We ran BEEF-vdW against the same mixture on Y2Pt3Zn [P63/mmc] (compare: mixture) and found that its formation energy from competing phases (BEEF-vdW) is 48 meV per atom. When Na₂Pd₂O₃ [P1̄, triclinic] (compare: mixture) is calculated with BEEF-vdW against the same mixture, the formation energy from competing phases (BEEF-vdW) is 37 meV per atom. We ran BEEF-vdW against the same mixture on NbB₃ [C2/m, monoclinic] (compare: mixture) and found that its formation energy from competing phases (BEEF-vdW) is 47 meV per atom. We ran BEEF-vdW against the same mixture on Mo₂CH [R3̄m, rhombohedral] (compare: mixture) and found that its formation energy from competing phases (BEEF-vdW) is 83 meV per atom. When MgBe₂O₃ [Cmc2₁, orthorhombic] (compare: mixture) is calculated with BEEF-vdW against the same mixture, the formation energy from competing phases (BEEF-vdW) is 41 meV per atom. When Ca₃Ga₂Ge₂ [Immm, orthorhombic] (compare: mixture) is calculated with BEEF-vdW against the same mixture, the formation energy from competing phases (BEEF-vdW) is 1 meV per atom.